Calculated properties

Crystal, Space group, System, Functional, Remark, Result
orthorhombic rhodium boride (Rh2B), #62, "r2SCAN structure, axes b < a < c", PBEsol + Boltzmann transport with a constant mean free path, not checked against measurements, "relative resistivity change in a transverse magnetic field (orbital effect, averaged over three axes, B times mean free path of 100 T nm) 2.7 %; relative resistivity change in a transverse magnetic field (orbital effect, averaged over three axes, B times mean free path of 1000 T nm) 54 %; orbital magnetoresistance with field parallel to current (average of three axes, B times mean free path = 100 T nm) 1.3 %; orbital magnetoresistance with field parallel to current (average of three axes, B times mean free path = 1000 T nm) 19 %"
surface reaction Al(CH3CH(CH2)CH3)3(ads) + Ta(CH3)3Cl2(ads) → Al(CH3CH(CH2)CH3)3Cl(ads) + Ta(CH3)3Cl(ads) on Al-terminated Al3Ta(110), -, -, harmonic transition-state theory on optB88-vdW//rev-vdW-DF2, the same calculation in rev-vdW-DF2 missed its lab check on barriers, "log₁₀(k_−1/s⁻¹), reverse step, per site with θ = 1 for each reacting adsorbate, T = 300 °C -1.5"